DFT results

trigonal Mg$_2$Zn$_4$Se$_5$Te (P3m1)
functional: PET-OMat-S (machine-learned potential)
elastic stiffness c44: 15.84 GPa
ν (Hill average): 0.320
longitudinal wave velocity of the polycrystalline aggregate: 4.094 km s⁻¹
polycrystalline transverse sound velocity: 2.108 km s⁻¹
θ$_D$^el: 237.9 K